Relaxed structures from a DFT study of As at the Σ5 (210)[001] symmetric tilt grain boundary in bcc Mo

They can include metastable forms and reference structures, such as a clean host or a free molecule. Learned potentials proposed many of the starting structures, and made any amorphous part.

A periodic cell (1 As and 145 Mo atoms), relaxed in r2SCAN with the first 21 atoms held:
146
Lattice="12.6031 0 0 0 7.0453 0 0 0 26.1918" pbc="T T T"
Mo 9.452 1.679 0
Mo 4.401 1.765 0.131
Mo 6.965 1.769 0.29
Mo 2.405 4.184 1.033
Mo 5.536 4.225 1.046
Mo 8.645 4.182 1.039
Mo 11.814 4.15 1.012
Mo 0.781 6.439 1.406
Mo 10.29 6.401 1.434
Mo 7.126 6.347 1.508
Mo 3.927 6.376 1.476
Mo 11.779 6.347 24.684
Mo 2.375 6.376 24.716
Mo 5.52 6.439 24.786
Mo 8.614 6.401 24.758
Mo 0.765 4.225 25.146
Mo 3.897 4.184 25.158
Mo 7.091 4.15 25.18
Mo 10.26 4.182 25.152
Mo 11.94 1.769 25.902
Mo 1.901 1.765 26.061
Mo 11.819 1.421 2.285
Mo 2.428 1.409 2.374
Mo 5.532 1.393 2.491
Mo 8.662 1.395 2.457
Mo 0.811 3.527 3.033
Mo 10.245 3.526 3.046
Mo 3.975 3.539 3.071
Mo 7.095 3.531 3.088
Mo 2.376 5.666 3.712
Mo 5.529 5.658 3.745
Mo 8.686 5.655 3.734
Mo 11.836 5.665 3.669
Mo 0.8 0.696 4.41
Mo 3.947 0.697 4.446
Mo 10.267 0.69 4.427
Mo 7.105 0.695 4.463
Mo 2.373 2.83 5.149
Mo 11.831 2.836 5.136
Mo 5.526 2.843 5.205
Mo 8.682 2.829 5.178
Mo 0.805 4.933 5.815
Mo 3.953 4.942 5.85
Mo 10.256 4.931 5.826
Mo 7.103 4.942 5.863
Mo 2.379 0.005 6.545
Mo 11.832 7.044 6.516
Mo 5.525 0.001 6.591
Mo 8.677 0.002 6.562
Mo 0.801 2.102 7.24
Mo 3.948 2.11 7.277
Mo 7.103 2.109 7.287
Mo 10.255 2.099 7.251
Mo 2.381 4.212 7.937
Mo 11.83 4.199 7.946
Mo 5.528 4.22 7.994
Mo 8.676 4.21 7.955
Mo 0.822 6.354 8.61
Mo 10.229 6.353 8.618
Mo 3.964 6.349 8.678
Mo 7.091 6.349 8.69
Mo 2.373 1.402 9.383
Mo 5.525 1.381 9.435
Mo 8.677 1.4 9.396
Mo 11.828 1.351 9.415
Mo 0.776 3.523 10.009
Mo 10.27 3.514 10.021
Mo 3.937 3.517 10.061
Mo 7.107 3.519 10.072
As 11.818 5.762 10.572
Mo 2.351 5.646 10.669
Mo 8.712 5.644 10.695
Mo 5.52 5.621 10.832
Mo 0.874 0.715 11.636
Mo 3.986 0.627 11.678
Mo 7.058 0.617 11.694
Mo 10.168 0.706 11.658
Mo 8.708 2.843 12.065
Mo 11.825 2.769 12.075
Mo 2.328 2.852 12.057
Mo 5.514 2.889 12.087
Mo 0.538 5.239 12.779
Mo 10.565 5.222 12.835
Mo 3.013 5.355 13.15
Mo 8.084 5.324 13.181
Mo 5.54 5.276 13.396
Mo 7.063 2.842 14.142
Mo 0.811 2.917 14.12
Mo 3.954 2.855 14.136
Mo 10.2 2.897 14.131
Mo 11.808 0.608 14.474
Mo 2.323 0.664 14.541
Mo 5.497 0.701 14.599
Mo 8.675 0.668 14.56
Mo 0.794 5.644 15.356
Mo 10.195 5.643 15.386
Mo 3.938 5.66 15.559
Mo 7.069 5.661 15.569
Mo 2.369 3.523 16.148
Mo 11.799 3.526 16.119
Mo 5.503 3.521 16.187
Mo 8.629 3.519 16.16
Mo 0.77 1.382 16.758
Mo 3.925 1.395 16.822
Mo 7.074 1.393 16.834
Mo 10.224 1.379 16.775
Mo 2.338 6.358 17.516
Mo 8.658 6.354 17.531
Mo 11.8 6.357 17.487
Mo 5.501 6.353 17.563
Mo 0.773 4.225 18.2
Mo 10.226 4.224 18.212
Mo 3.927 4.218 18.273
Mo 7.077 4.214 18.288
Mo 2.346 2.113 18.921
Mo 8.648 2.11 18.935
Mo 11.797 2.114 18.899
Mo 5.499 2.106 18.958
Mo 0.769 0.004 19.601
Mo 10.221 0.002 19.615
Mo 3.921 0.004 19.659
Mo 7.077 0.002 19.678
Mo 2.346 4.945 20.344
Mo 11.798 4.946 20.32
Mo 5.5 4.937 20.38
Mo 8.651 4.94 20.36
Mo 0.768 2.839 20.99
Mo 10.221 2.837 21.009
Mo 3.919 2.835 21.053
Mo 7.071 2.832 21.079
Mo 2.35 0.698 21.743
Mo 11.797 0.698 21.719
Mo 5.499 0.695 21.789
Mo 8.639 0.695 21.763
Mo 0.771 5.657 22.444
Mo 3.923 5.665 22.493
Mo 7.072 5.67 22.525
Mo 10.222 5.659 22.462
Mo 2.327 3.536 23.122
Mo 8.664 3.531 23.145
Mo 11.812 3.531 23.098
Mo 5.491 3.528 23.164
Mo 0.765 1.388 23.707
Mo 10.24 1.397 23.736
Mo 3.869 1.409 23.821
Mo 7.082 1.422 23.916

A periodic cell (1 As and 145 Mo atoms), relaxed in r2SCAN with the first 21 atoms held:
146
Lattice="12.6031 0 0 0 7.0453 0 0 0 26.1918" pbc="T T T"
Mo 9.452 1.679 0
Mo 4.401 1.765 0.131
Mo 6.965 1.769 0.29
Mo 2.405 4.184 1.033
Mo 5.536 4.225 1.046
Mo 8.645 4.182 1.039
Mo 11.814 4.15 1.012
Mo 0.781 6.439 1.406
Mo 10.29 6.401 1.434
Mo 7.126 6.347 1.508
Mo 3.927 6.376 1.476
Mo 11.779 6.347 24.684
Mo 2.375 6.376 24.716
Mo 5.52 6.439 24.786
Mo 8.614 6.401 24.758
Mo 0.765 4.225 25.146
Mo 3.897 4.184 25.158
Mo 7.091 4.15 25.18
Mo 10.26 4.182 25.152
Mo 11.94 1.769 25.902
Mo 1.901 1.765 26.061
Mo 11.825 1.423 2.276
Mo 2.422 1.409 2.369
Mo 8.666 1.394 2.445
Mo 5.528 1.389 2.476
Mo 0.812 3.534 3.042
Mo 10.246 3.53 3.042
Mo 3.97 3.537 3.067
Mo 7.094 3.528 3.079
Mo 2.372 5.67 3.707
Mo 5.523 5.657 3.726
Mo 8.688 5.658 3.708
Mo 11.838 5.674 3.672
Mo 0.8 0.7 4.419
Mo 3.939 0.7 4.446
Mo 7.105 0.695 4.447
Mo 10.272 0.696 4.425
Mo 2.366 2.837 5.149
Mo 11.835 2.835 5.125
Mo 5.519 2.84 5.171
Mo 8.685 2.836 5.151
Mo 0.799 4.941 5.837
Mo 3.937 4.942 5.841
Mo 10.265 4.935 5.82
Mo 7.103 4.95 5.836
Mo 5.508 0.008 6.54
Mo 8.697 0.007 6.528
Mo 11.839 0.003 6.535
Mo 2.359 0.003 6.561
Mo 7.1 2.117 7.237
Mo 10.265 2.113 7.249
Mo 0.797 2.116 7.265
Mo 3.934 2.118 7.267
Mo 5.511 4.223 7.92
Mo 8.687 4.22 7.902
Mo 11.832 4.213 7.949
Mo 2.366 4.215 7.97
Mo 7.096 6.359 8.608
Mo 10.276 6.355 8.634
Mo 0.795 6.354 8.679
Mo 3.922 6.359 8.656
Mo 8.69 1.413 9.346
Mo 2.361 1.377 9.417
Mo 5.503 1.413 9.354
Mo 11.829 1.379 9.396
Mo 10.216 3.529 10.04
Mo 7.096 3.559 9.986
Mo 0.788 3.523 10.064
Mo 3.971 3.535 10.061
Mo 5.523 5.676 10.614
Mo 8.68 5.672 10.582
Mo 2.41 5.635 10.803
Mo 11.764 5.641 10.76
As 7.105 0.751 11.481
Mo 10.243 0.689 11.635
Mo 0.797 0.598 11.685
Mo 3.939 0.673 11.653
Mo 2.393 2.868 12.068
Mo 5.581 2.865 12.056
Mo 8.61 2.878 12.059
Mo 11.777 2.857 12.058
Mo 7.151 5.452 12.732
Mo 9.688 5.275 13.011
Mo 4.627 5.252 13.069
Mo 2.142 5.263 13.347
Mo 12.173 5.268 13.281
Mo 0.794 2.825 14.132
Mo 3.924 2.846 14.136
Mo 10.257 2.858 14.129
Mo 7.083 3.008 14.171
Mo 8.662 0.639 14.595
Mo 2.372 0.689 14.587
Mo 5.516 0.65 14.609
Mo 11.795 0.684 14.566
Mo 7.081 5.653 15.346
Mo 3.914 5.661 15.52
Mo 10.273 5.656 15.488
Mo 0.785 5.664 15.582
Mo 2.348 3.518 16.169
Mo 5.495 3.535 16.171
Mo 8.67 3.535 16.163
Mo 11.825 3.517 16.159
Mo 0.782 1.402 16.818
Mo 3.943 1.394 16.825
Mo 7.082 1.384 16.774
Mo 10.224 1.391 16.806
Mo 2.364 6.356 17.549
Mo 5.519 6.355 17.547
Mo 8.648 6.356 17.534
Mo 11.803 6.358 17.541
Mo 7.083 4.227 18.239
Mo 10.229 4.223 18.245
Mo 0.783 4.216 18.273
Mo 3.937 4.22 18.265
Mo 2.362 2.109 18.944
Mo 5.51 2.115 18.945
Mo 8.648 2.116 18.934
Mo 11.801 2.11 18.933
Mo 0.78 0.004 19.642
Mo 7.078 0.008 19.649
Mo 10.212 0.006 19.637
Mo 3.946 0.006 19.66
Mo 11.8 4.945 20.347
Mo 2.362 4.944 20.362
Mo 5.51 4.941 20.375
Mo 8.648 4.942 20.363
Mo 0.775 2.838 21.021
Mo 10.218 2.838 21.023
Mo 3.933 2.836 21.053
Mo 7.075 2.838 21.062
Mo 11.797 0.696 21.739
Mo 2.362 0.696 21.757
Mo 5.507 0.7 21.782
Mo 8.637 0.698 21.764
Mo 0.777 5.656 22.464
Mo 3.934 5.668 22.495
Mo 7.073 5.675 22.516
Mo 10.218 5.659 22.47
Mo 2.333 3.534 23.131
Mo 8.664 3.533 23.143
Mo 11.813 3.528 23.111
Mo 5.496 3.531 23.158
Mo 0.769 1.387 23.715
Mo 10.239 1.399 23.74
Mo 3.877 1.409 23.823
Mo 7.085 1.423 23.915

A slab (1 As and 146 Mo atoms), relaxed in r2SCAN with the first 21 atoms held:
147
Lattice="12.6031 0 0 0 7.0453 0 0 0 38.36" pbc="T T F"
Mo 2.376 6.385 17.696
Mo 5.518 6.445 17.735
Mo 8.611 6.407 17.716
Mo 11.773 6.369 17.674
Mo 0.765 4.234 18.107
Mo 3.894 4.19 18.112
Mo 7.087 4.167 18.13
Mo 10.257 4.192 18.113
Mo 11.947 1.785 18.876
Mo 1.913 1.766 19.008
Mo 9.458 1.677 19.153
Mo 4.397 1.759 19.28
Mo 6.964 1.787 19.431
Mo 2.398 4.194 20.187
Mo 5.528 4.236 20.19
Mo 8.638 4.195 20.188
Mo 11.805 4.174 20.171
Mo 0.776 6.447 20.563
Mo 3.915 6.391 20.597
Mo 7.118 6.372 20.633
Mo 10.282 6.41 20.575
Mo 5.481 4.864 6.501
Mo 8.65 4.862 6.497
Mo 0.768 2.693 7.139
Mo 3.972 2.866 7.113
Mo 7.067 2.87 7.06
Mo 10.162 2.868 7.109
Mo 2.329 0.793 7.703
Mo 5.486 0.787 7.721
Mo 8.65 0.786 7.717
Mo 11.809 0.794 7.7
Mo 7.067 5.639 8.32
Mo 3.933 5.658 8.335
Mo 10.203 5.659 8.33
Mo 0.767 5.75 8.42
Mo 2.341 3.553 9.048
Mo 11.796 3.555 9.044
Mo 5.494 3.531 9.12
Mo 8.642 3.53 9.116
Mo 0.767 1.428 9.794
Mo 3.904 1.417 9.778
Mo 7.067 1.398 9.782
Mo 10.232 1.417 9.771
Mo 2.331 6.35 10.46
Mo 5.479 6.35 10.503
Mo 8.656 6.35 10.498
Mo 11.806 6.35 10.455
Mo 0.767 4.241 11.177
Mo 3.912 4.248 11.189
Mo 10.224 4.249 11.18
Mo 7.067 4.251 11.216
Mo 2.346 2.129 11.891
Mo 5.497 2.129 11.915
Mo 8.637 2.128 11.91
Mo 11.792 2.128 11.886
Mo 0.77 0.018 12.575
Mo 3.926 0.021 12.604
Mo 7.065 0.027 12.629
Mo 10.208 0.021 12.59
Mo 2.346 4.964 13.306
Mo 5.496 4.954 13.329
Mo 8.637 4.955 13.322
Mo 11.792 4.964 13.296
Mo 0.768 2.857 13.96
Mo 3.92 2.855 13.999
Mo 7.066 2.85 14.027
Mo 10.214 2.857 13.978
Mo 2.351 0.713 14.714
Mo 5.496 0.711 14.736
Mo 8.633 0.708 14.725
Mo 11.792 0.713 14.699
Mo 0.769 5.675 15.411
Mo 3.923 5.681 15.441
Mo 10.214 5.675 15.427
Mo 7.065 5.685 15.47
Mo 5.486 3.545 16.111
Mo 8.659 3.547 16.103
Mo 2.324 3.555 16.085
Mo 11.808 3.551 16.071
Mo 0.764 1.407 16.666
Mo 10.239 1.411 16.7
Mo 3.874 1.421 16.77
Mo 7.082 1.432 16.865
Mo 11.808 1.435 21.444
Mo 2.417 1.422 21.525
Mo 5.528 1.409 21.633
Mo 8.655 1.413 21.603
Mo 0.803 3.542 22.181
Mo 7.088 3.549 22.226
Mo 3.966 3.556 22.214
Mo 10.235 3.55 22.195
Mo 11.831 5.686 22.835
Mo 2.368 5.681 22.863
Mo 5.519 5.676 22.888
Mo 8.679 5.678 22.874
Mo 0.797 0.711 23.567
Mo 3.938 0.711 23.585
Mo 7.099 0.713 23.602
Mo 10.264 0.708 23.565
Mo 2.37 2.854 24.303
Mo 5.521 2.862 24.342
Mo 8.679 2.857 24.32
Mo 11.83 2.854 24.279
Mo 0.798 4.947 24.964
Mo 3.939 4.962 24.997
Mo 7.099 4.961 24.99
Mo 10.259 4.958 24.978
Mo 2.365 0.028 25.704
Mo 5.517 0.021 25.719
Mo 8.683 0.024 25.71
Mo 11.836 0.026 25.676
Mo 0.797 2.139 26.394
Mo 3.94 2.127 26.409
Mo 7.099 2.134 26.41
Mo 10.258 2.124 26.386
Mo 2.374 4.254 27.12
Mo 5.524 4.256 27.128
Mo 8.672 4.252 27.112
Mo 11.83 4.255 27.093
Mo 7.104 6.342 27.813
Mo 10.239 6.347 27.813
Mo 0.789 6.357 27.778
Mo 3.964 6.357 27.838
Mo 2.377 1.407 28.548
Mo 5.552 1.425 28.513
Mo 8.668 1.424 28.526
Mo 11.806 1.413 28.507
Mo 0.793 3.523 29.212
Mo 3.96 3.506 29.23
Mo 10.248 3.522 29.183
Mo 7.106 3.565 29.243
Mo 5.546 5.687 29.946
Mo 8.675 5.687 29.95
Mo 2.378 5.636 29.963
Mo 11.809 5.649 29.956
Mo 0.735 0.748 30.605
Mo 4.013 0.786 30.646
Mo 7.107 0.768 30.552
Mo 10.234 0.812 30.582
Mo 5.509 2.848 31.205
Mo 8.737 2.866 31.193
Mo 11.829 2.879 31.267
Mo 2.345 2.864 31.352
Mo 3.886 4.909 31.814
Mo 10.292 4.869 31.801
Mo 0.826 4.88 31.857
As 2.358 7.029 32.465

A slab (1 As and 145 Mo atoms), relaxed in r2SCAN with the first 21 atoms held:
146
Lattice="12.6031 0 0 0 7.0453 0 0 0 38.36" pbc="T T F"
Mo 2.376 6.385 17.696
Mo 5.518 6.445 17.735
Mo 8.611 6.407 17.716
Mo 11.773 6.369 17.674
Mo 0.765 4.234 18.107
Mo 3.894 4.19 18.112
Mo 7.087 4.167 18.13
Mo 10.257 4.192 18.113
Mo 11.947 1.785 18.876
Mo 1.913 1.766 19.008
Mo 9.458 1.677 19.153
Mo 4.397 1.759 19.28
Mo 6.964 1.787 19.431
Mo 2.398 4.194 20.187
Mo 5.528 4.236 20.19
Mo 8.638 4.195 20.188
Mo 11.805 4.174 20.171
Mo 0.776 6.447 20.563
Mo 3.915 6.391 20.597
Mo 7.118 6.372 20.633
Mo 10.282 6.41 20.575
Mo 8.637 4.84 6.467
Mo 5.532 4.872 6.487
As 11.76 4.881 6.465
Mo 7.084 2.88 7.045
Mo 0.71 2.799 7.141
Mo 10.152 2.815 7.122
Mo 3.983 2.853 7.11
Mo 2.36 0.741 7.714
Mo 11.811 0.735 7.655
Mo 5.479 0.791 7.703
Mo 8.619 0.757 7.723
Mo 7.055 5.642 8.322
Mo 0.806 5.726 8.35
Mo 3.927 5.671 8.346
Mo 10.159 5.692 8.395
Mo 2.348 3.549 9.043
Mo 11.793 3.541 9.044
Mo 5.491 3.521 9.108
Mo 8.63 3.52 9.123
Mo 0.77 1.411 9.761
Mo 3.899 1.412 9.775
Mo 7.062 1.401 9.782
Mo 10.227 1.413 9.77
Mo 2.349 6.348 10.478
Mo 5.481 6.342 10.494
Mo 8.638 6.349 10.526
Mo 11.809 6.352 10.466
Mo 0.771 4.247 11.161
Mo 3.912 4.247 11.189
Mo 7.062 4.25 11.219
Mo 10.216 4.253 11.191
Mo 2.343 2.131 11.885
Mo 5.494 2.127 11.913
Mo 8.639 2.13 11.911
Mo 11.793 2.13 11.872
Mo 0.769 0.019 12.569
Mo 3.921 0.022 12.604
Mo 7.063 0.029 12.634
Mo 10.208 0.025 12.596
Mo 2.346 4.961 13.309
Mo 5.494 4.952 13.33
Mo 8.639 4.95 13.329
Mo 11.793 4.961 13.294
Mo 0.767 2.857 13.955
Mo 3.919 2.853 13.997
Mo 7.066 2.852 14.029
Mo 10.216 2.854 13.981
Mo 2.35 0.713 14.711
Mo 5.496 0.71 14.739
Mo 8.633 0.707 14.726
Mo 11.793 0.712 14.698
Mo 0.767 5.675 15.409
Mo 3.921 5.681 15.439
Mo 10.214 5.675 15.427
Mo 7.064 5.684 15.473
Mo 5.485 3.544 16.112
Mo 8.659 3.546 16.105
Mo 2.323 3.553 16.085
Mo 11.808 3.55 16.071
Mo 0.764 1.405 16.667
Mo 10.24 1.411 16.701
Mo 3.873 1.421 16.769
Mo 7.081 1.432 16.864
Mo 11.809 1.435 21.443
Mo 2.418 1.423 21.524
Mo 5.529 1.409 21.631
Mo 8.657 1.414 21.604
Mo 0.803 3.542 22.181
Mo 7.088 3.548 22.227
Mo 3.966 3.559 22.217
Mo 10.236 3.554 22.201
Mo 11.829 5.686 22.836
Mo 2.368 5.681 22.86
Mo 5.522 5.675 22.886
Mo 8.679 5.677 22.875
Mo 0.795 0.713 23.565
Mo 3.94 0.709 23.58
Mo 7.102 0.713 23.609
Mo 10.263 0.707 23.567
Mo 2.37 2.854 24.298
Mo 5.524 2.86 24.338
Mo 8.678 2.857 24.323
Mo 11.829 2.852 24.28
Mo 0.795 4.949 24.959
Mo 3.944 4.968 25.004
Mo 7.102 4.957 24.991
Mo 10.256 4.963 24.994
Mo 2.364 0.022 25.696
Mo 5.524 0.023 25.718
Mo 8.68 0.021 25.711
Mo 11.833 0.022 25.681
Mo 0.797 2.136 26.396
Mo 3.944 2.115 26.396
Mo 7.101 2.136 26.416
Mo 10.255 2.114 26.389
Mo 2.368 4.248 27.103
Mo 8.676 4.25 27.115
Mo 11.83 4.247 27.096
Mo 5.526 4.251 27.121
Mo 0.797 6.345 27.78
Mo 7.101 6.348 27.802
Mo 10.253 6.351 27.849
Mo 3.946 6.353 27.856
Mo 2.365 1.412 28.521
Mo 5.532 1.415 28.534
Mo 8.671 1.415 28.529
Mo 11.834 1.411 28.516
Mo 3.948 3.525 29.179
Mo 10.252 3.525 29.173
Mo 0.799 3.569 29.223
Mo 7.1 3.572 29.241
Mo 2.38 5.66 29.964
Mo 5.514 5.666 29.971
Mo 8.687 5.665 29.968
Mo 11.819 5.659 29.96
Mo 0.797 0.757 30.542
Mo 7.1 0.758 30.558
Mo 3.947 0.855 30.631
Mo 10.252 0.855 30.625
Mo 2.388 2.84 31.201
Mo 5.501 2.846 31.206
Mo 8.7 2.844 31.203
Mo 11.811 2.839 31.198
Mo 3.941 4.85 31.765
Mo 10.26 4.851 31.761

A slab (146 Mo atoms), relaxed in r2SCAN with the first 21 atoms held:
146
Lattice="12.6031 0 0 0 7.0453 0 0 0 38.36" pbc="T T F"
Mo 2.376 6.385 17.696
Mo 5.518 6.445 17.735
Mo 8.611 6.407 17.716
Mo 11.773 6.369 17.674
Mo 0.765 4.234 18.107
Mo 3.894 4.19 18.112
Mo 7.087 4.167 18.13
Mo 10.257 4.192 18.113
Mo 11.947 1.785 18.876
Mo 1.913 1.766 19.008
Mo 9.458 1.677 19.153
Mo 4.397 1.759 19.28
Mo 6.964 1.787 19.431
Mo 2.398 4.194 20.187
Mo 5.528 4.236 20.19
Mo 8.638 4.195 20.188
Mo 11.805 4.174 20.171
Mo 0.776 6.447 20.563
Mo 3.915 6.391 20.597
Mo 7.118 6.372 20.633
Mo 10.282 6.41 20.575
Mo 8.646 4.776 6.443
Mo 5.532 4.887 6.505
Mo 11.767 4.886 6.497
Mo 7.093 2.879 7.029
Mo 10.203 2.882 7.023
Mo 0.726 2.869 7.105
Mo 3.972 2.866 7.111
Mo 2.35 0.763 7.728
Mo 5.481 0.803 7.699
Mo 8.648 0.767 7.721
Mo 11.819 0.803 7.687
Mo 0.776 5.693 8.342
Mo 7.067 5.651 8.33
Mo 10.23 5.654 8.322
Mo 3.922 5.69 8.35
Mo 5.496 3.524 9.111
Mo 8.649 3.529 9.112
Mo 11.803 3.524 9.099
Mo 2.348 3.564 9.057
Mo 0.785 1.422 9.764
Mo 3.914 1.42 9.776
Mo 7.068 1.404 9.767
Mo 10.226 1.405 9.756
Mo 2.35 6.341 10.48
Mo 5.487 6.346 10.482
Mo 8.645 6.345 10.521
Mo 11.81 6.349 10.466
Mo 3.919 4.249 11.19
Mo 7.07 4.249 11.207
Mo 0.778 4.251 11.175
Mo 10.221 4.252 11.189
Mo 2.35 2.13 11.888
Mo 5.501 2.12 11.909
Mo 8.644 2.13 11.906
Mo 11.794 2.119 11.892
Mo 0.775 0.023 12.577
Mo 3.928 0.022 12.598
Mo 7.073 0.025 12.618
Mo 10.212 0.025 12.59
Mo 8.64 4.946 13.332
Mo 2.351 4.959 13.317
Mo 5.5 4.954 13.325
Mo 11.794 4.96 13.296
Mo 0.771 2.86 13.958
Mo 3.924 2.853 13.995
Mo 7.071 2.85 14.021
Mo 10.217 2.854 13.98
Mo 2.354 0.711 14.712
Mo 5.5 0.71 14.741
Mo 8.635 0.706 14.723
Mo 11.795 0.708 14.701
Mo 0.771 5.674 15.411
Mo 3.927 5.68 15.437
Mo 10.217 5.673 15.425
Mo 7.068 5.684 15.465
Mo 5.487 3.545 16.113
Mo 8.659 3.542 16.109
Mo 11.81 3.549 16.072
Mo 2.327 3.551 16.089
Mo 0.766 1.405 16.666
Mo 10.241 1.409 16.7
Mo 3.876 1.42 16.767
Mo 7.082 1.433 16.861
Mo 11.809 1.437 21.443
Mo 2.418 1.424 21.524
Mo 5.529 1.41 21.631
Mo 8.657 1.415 21.604
Mo 0.803 3.544 22.18
Mo 7.088 3.549 22.227
Mo 3.966 3.561 22.217
Mo 10.235 3.556 22.202
Mo 11.829 5.688 22.836
Mo 2.369 5.684 22.86
Mo 5.522 5.678 22.886
Mo 8.679 5.679 22.875
Mo 0.795 0.715 23.565
Mo 3.94 0.712 23.58
Mo 7.102 0.715 23.61
Mo 10.263 0.709 23.567
Mo 2.37 2.856 24.298
Mo 5.524 2.863 24.338
Mo 8.678 2.859 24.324
Mo 11.829 2.855 24.28
Mo 0.795 4.952 24.959
Mo 3.944 4.97 25.004
Mo 7.102 4.959 24.991
Mo 10.256 4.966 24.994
Mo 2.364 0.025 25.696
Mo 5.524 0.025 25.719
Mo 8.68 0.024 25.712
Mo 11.833 0.025 25.681
Mo 0.797 2.139 26.397
Mo 3.944 2.118 26.396
Mo 7.102 2.139 26.417
Mo 10.255 2.117 26.389
Mo 11.83 4.25 27.096
Mo 2.368 4.252 27.104
Mo 5.527 4.254 27.122
Mo 8.676 4.253 27.115
Mo 0.797 6.349 27.78
Mo 7.101 6.352 27.802
Mo 10.253 6.355 27.849
Mo 3.946 6.356 27.857
Mo 2.365 1.416 28.521
Mo 5.532 1.419 28.535
Mo 8.671 1.418 28.529
Mo 11.834 1.415 28.517
Mo 3.948 3.529 29.18
Mo 10.252 3.529 29.174
Mo 0.799 3.572 29.223
Mo 7.1 3.576 29.241
Mo 2.381 5.664 29.964
Mo 5.514 5.67 29.972
Mo 8.687 5.669 29.968
Mo 11.819 5.662 29.96
Mo 0.797 0.761 30.543
Mo 7.1 0.762 30.559
Mo 3.947 0.859 30.631
Mo 10.252 0.859 30.626
Mo 2.388 2.844 31.201
Mo 8.7 2.848 31.203
Mo 11.811 2.843 31.199
Mo 5.501 2.85 31.206
Mo 3.941 4.856 31.766
Mo 10.26 4.856 31.761

A slab (1 As and 145 Mo atoms), relaxed in r2SCAN with the first 21 atoms held:
146
Lattice="12.6031 0 0 0 7.0453 0 0 0 38.36" pbc="T T F"
Mo 2.376 6.385 17.696
Mo 5.518 6.445 17.735
Mo 8.611 6.407 17.716
Mo 11.773 6.369 17.674
Mo 0.765 4.234 18.107
Mo 3.894 4.19 18.112
Mo 7.087 4.167 18.13
Mo 10.257 4.192 18.113
Mo 11.947 1.785 18.876
Mo 1.913 1.766 19.008
Mo 9.458 1.677 19.153
Mo 4.397 1.759 19.28
Mo 6.964 1.787 19.431
Mo 2.398 4.194 20.187
Mo 5.528 4.236 20.19
Mo 8.638 4.195 20.188
Mo 11.805 4.174 20.171
Mo 0.776 6.447 20.563
Mo 3.915 6.391 20.597
Mo 7.118 6.372 20.633
Mo 10.282 6.41 20.575
As 5.467 4.9 6.479
Mo 8.652 4.872 6.502
Mo 7.104 2.818 7.125
Mo 10.164 2.892 7.109
Mo 0.758 2.7 7.151
Mo 3.983 2.776 7.152
Mo 5.486 0.722 7.665
Mo 2.321 0.774 7.705
Mo 8.669 0.796 7.713
Mo 11.811 0.775 7.721
Mo 10.211 5.642 8.305
Mo 0.742 5.738 8.43
Mo 3.884 5.697 8.381
Mo 7.131 5.66 8.383
Mo 2.334 3.539 9.039
Mo 11.802 3.556 9.043
Mo 5.492 3.544 9.059
Mo 8.651 3.531 9.122
Mo 0.779 1.418 9.802
Mo 3.913 1.407 9.779
Mo 7.061 1.402 9.78
Mo 10.233 1.411 9.775
Mo 5.48 6.35 10.491
Mo 11.806 6.349 10.471
Mo 2.325 6.351 10.471
Mo 8.656 6.353 10.497
Mo 0.77 4.236 11.181
Mo 3.912 4.242 11.183
Mo 7.067 4.249 11.216
Mo 10.229 4.249 11.188
Mo 2.35 2.129 11.893
Mo 5.497 2.138 11.887
Mo 8.636 2.13 11.909
Mo 11.793 2.133 11.89
Mo 0.772 0.016 12.587
Mo 3.926 0.016 12.598
Mo 7.065 0.026 12.631
Mo 10.211 0.022 12.601
Mo 2.349 4.965 13.303
Mo 5.496 4.953 13.321
Mo 8.636 4.958 13.316
Mo 11.793 4.963 13.302
Mo 7.065 2.85 14.028
Mo 0.769 2.855 13.964
Mo 3.923 2.852 13.998
Mo 10.214 2.857 13.983
Mo 2.352 0.715 14.715
Mo 5.495 0.713 14.731
Mo 8.631 0.709 14.723
Mo 11.791 0.713 14.698
Mo 0.77 5.674 15.416
Mo 3.925 5.681 15.44
Mo 10.215 5.675 15.435
Mo 7.065 5.688 15.473
Mo 5.486 3.546 16.108
Mo 8.657 3.549 16.096
Mo 11.808 3.548 16.07
Mo 2.326 3.555 16.082
Mo 0.764 1.405 16.67
Mo 10.236 1.411 16.703
Mo 3.876 1.421 16.771
Mo 7.082 1.435 16.869
Mo 11.808 1.435 21.444
Mo 2.418 1.423 21.524
Mo 5.528 1.41 21.633
Mo 8.655 1.415 21.606
Mo 0.803 3.542 22.181
Mo 7.088 3.549 22.227
Mo 3.968 3.557 22.212
Mo 10.234 3.551 22.196
Mo 11.829 5.687 22.835
Mo 2.368 5.682 22.859
Mo 5.521 5.677 22.888
Mo 8.68 5.678 22.877
Mo 0.795 0.711 23.564
Mo 3.939 0.712 23.582
Mo 7.102 0.714 23.604
Mo 10.263 0.71 23.569
Mo 2.369 2.856 24.297
Mo 5.522 2.863 24.341
Mo 8.68 2.859 24.326
Mo 11.828 2.854 24.279
Mo 0.795 4.948 24.959
Mo 3.942 4.964 24.992
Mo 7.101 4.962 24.993
Mo 10.257 4.959 24.982
Mo 2.364 0.029 25.695
Mo 5.521 0.026 25.722
Mo 8.682 0.025 25.714
Mo 11.832 0.029 25.68
Mo 0.797 2.135 26.387
Mo 3.942 2.124 26.401
Mo 7.101 2.132 26.417
Mo 10.257 2.123 26.395
Mo 2.371 4.255 27.1
Mo 5.529 4.255 27.125
Mo 8.672 4.253 27.118
Mo 11.826 4.253 27.092
Mo 0.796 6.348 27.771
Mo 7.101 6.346 27.824
Mo 3.958 6.352 27.829
Mo 10.242 6.35 27.822
Mo 2.376 1.409 28.536
Mo 5.535 1.426 28.535
Mo 8.666 1.425 28.53
Mo 11.823 1.407 28.531
Mo 0.798 3.533 29.183
Mo 3.951 3.527 29.198
Mo 10.248 3.527 29.192
Mo 7.1 3.569 29.246
Mo 2.379 5.656 29.972
Mo 5.527 5.699 29.957
Mo 8.673 5.698 29.953
Mo 11.82 5.655 29.968
Mo 0.798 0.771 30.572
Mo 3.967 0.805 30.61
Mo 7.1 0.767 30.575
Mo 10.231 0.804 30.605
Mo 5.474 2.874 31.192
Mo 8.726 2.873 31.189
Mo 2.351 2.885 31.273
Mo 11.847 2.882 31.269
Mo 3.909 4.892 31.801
Mo 10.29 4.894 31.797
Mo 0.795 4.777 31.855
